{"formula": "Ni3Sn2Bi2", "sg": "Cm", "xc": "SevenNet-0 (machine-learned potential)", "remark": "without LO-TO splitting", "ω_max(Γ) [cm⁻¹]": 180}